Calculated properties

[rev-vdW-DF2] alpha-cristobalite SiO2 (101) surface carrying 4.9 × 10¹⁴ single silanols/cm², band of the O-H stretch of hydrogen-bonded OH bonded to Si (the lower in wavenumber of 2 such; one mode per cell) at the reacting site after the step O-SiMe3* + SiH(NMe2)3 → O-SiH(NMe2)2* + SiMe3(NMe2) (earlier: SiMe3(NMe2) binds at O-H and loses NMe2 as HNMe2), lateral cell size 1.6 nm² (remark: such values missed their lab check in r2SCAN+rVV10; the product may have lower forms): harmonic vibrational wavenumber ν̃ = 2593 1/cm
[TASK on r2SCAN geometries] GaP (space group F-43m) doped with Si to 1.5×10²¹ cm⁻³ (6.25% substitution of Ga), periodic charge-neutral doping, pristine r2SCAN lattice constants, SOC not included (remark: not checked against measurements; the sampled k-points may miss some valleys): penetration of the Fermi level into the conduction band = 0.297 eV
[binary-encounter-Bethe (BEB) theory on G0W0 levels//ωB97X-D3(BJ)] gaseous InH2(NMe3), name: dihydrido(trimethylamine)indium (remark: not checked against measurements): electron ionization (EI) cross-section peak energy = 71 eV
[r2SCAN ΔSCF] monoclinic ZrO2 (P21/c, #14), substitutional Os impurity at the Zr site, charge -2, atom: Zr with 7 O at 2.03 to 2.45 Å and 1 Os at 2.79 Å, 2.8 Å from the defect (remark: such values missed their lab check, which had only other elements): Zr 3d XPS chemical shift relative to the defect-free host = -1.10 eV, Zr 3d BE shift due to initial-state effects, relative to the perfect lattice = -0.61 eV, final-state contribution to the Zr 3d core-level shift relative to the perfect crystal = -0.49 eV
[optB86b-vdW on r2SCAN geometries] TiB2 (P6/mmm), Mn on Ti's site: Mn site moment, m(Mn) = 2.38 Bohr magnetons
[r2SCAN+rVV10] V_O near the GeO2/Ge(001) interface, 0.6 Å into the amorphous GeO2 from interface 1, total charge 0, reaction: among the atoms of Ge-Ge + NH3, a step that breaks N-H and forms Ge-H (remark: one path at one site in one model; a more direct path may be much lower; an end point may not be fully relaxed; not checked against measurements): apparent activation energy relative to the separated neutral site and gas-phase NH3 = -0.48 eV
[rev-vdW-DF2] AlH3(N(CH3)3) adsorbed on Al-terminated Al3Ti(110) precovered with 17.1 Al per nm², simulation cell of 1.4 nm² in the surface plane (remark: this method missed its lab check on clean surfaces): binding energy to the surface (negative if bound) = -0.91 eV, ΔE_ads relative to the clean surface (positive = weaker adsorption) = 0.54 eV
[RPBE//rev-vdW-DF2] the reaction Ru(EtCp)* → Ru(cyclo[C(CH2CH2)CHCHCHCH])* + H* on Al/Ru-terminated RuAl(110) (remark: this method puts whole depositions too far uphill): reaction energy with each species adsorbed separately = 0.46 eV
[HSE06] 4H-SiC (P63mc), Ga on Si's site next to Sc on Si's site, in its lowest form at each charge (remark: the spin is unsure; not checked against measurements): lowest eigenvalue of the elastic dipole tensor in charge state 0 (positive for lattice expansion) = 12.5 eV, median of the three elastic dipole tensor eigenvalues for the defect with charge 0 (positive when the crystal tends to expand) = 22.0 eV, P1 in the 0 charge state (elastic dipole principal values ordered P1 ≥ P2 ≥ P3, positive for dilatation of the crystal) = 22.1 eV
[HSE06] wurtzite AlN (P63mc), Li on Al's site next to Ti on Al's site, charge -2, spin 1/2, about Cs symmetry, nucleus: N with 2 Al at 1.82 Å, 1 Ti at 1.86 Å and 1 Li at 2.08 Å, 1.86 Å from the atom with the most spin: nitrogen-14 hyperfine interaction tensor eigenvalue closest to zero = -3.25 MHz, ¹⁴N HFC principal value Aii (second largest in magnitude) = -3.96 MHz, ¹⁴N HFC tensor principal value of greatest magnitude = -5.29 MHz, core polarisation term of the ¹⁴N isotropic HFCC = 1.67 MHz
[G0W0@ωB97X-D3(BJ)//ωB97X-D3(BJ)] gaseous PhEt, name: ethylbenzene: electron binding energy of occupied level 13, numbered downward from the highest with degenerate levels taken together = 19.6 eV
[r2SCAN+rVV10] hydroxylated m-HfO2(-111) with 2.3 terminal and 2.3 bridging OH groups per nm², band of the Hf-F stretch of F bonded to Hf and Mo (3 modes per cell) at the reacting site after the step O-H* + MoF6 → O-MoF5* + HF, lateral cell size 1.3 nm² (remark: such values missed their lab check in r2SCAN+rVV10; other bonds also changed, which the equation doesn't show; the product may have lower forms; less sure, as it couples to atoms that were held): harmonic wave number of the lowest-energy mode in the band = 467 1/cm, harmonic frequency ω of the band's highest-frequency mode = 508 1/cm, harmonic frequency ω seen with the IR field perpendicular to the surface plane = 488 1/cm, ν̃_harm for in-plane polarised light = 475 1/cm
[binary-encounter-Bethe (BEB) theory on Hartree-Fock orbitals with an ωB97M-V threshold] gaseous Rh(hfac)(C2H4)2, name: bis(ethylene)(hexafluoroacetylacetonato)rhodium (remark: not checked against measurements): 10 eV total electron ionisation (EI) cross-section = 0.245 Å²
[HSE06] Ga vacancy near the interface between SiO2 and GaN(1-100), 0.6 Å deep in GaN from interface 2, site coordinated by 3 N and 1 O (remark: one site in one model; the carrier is trapped on other atoms nearby; this method missed its lab check): isotropic HFCC (69Ga) of the atom with the largest spin population, charge state +2 = 477.6 MHz
[optB88-vdW on rev-vdW-DF2 geometries] clean Co(0001), ordered monolayer of the thiol C12H26S (R-SH → RS* + ½ H2, R = dodecyl), surface density 5.44 molecules per nm², 2 in each cell (remark: not checked against measurements; noisy by about 0.05 eV): WF of the uncoated surface = 5.24 eV
[HSE06] GaN, substitutional S impurity at the N site adjacent to a substitutional Sn impurity at the Ga site, total magnetic moment 0 μB for q = +2 and 1 μB for q = +1, metastable configuration at q = +2 (remark: the pair isn't bound at some charges; such barriers missed their lab check, and real ones can be far lower): classical activation energy for hole capture at charge +1, from the CC diagram = 1.78 eV